DFT results

Sc$_3$TeS$_2$ (space group P-3m1) by r²SCAN+D3(BJ) -> formation enthalpy -1.66 eV/atom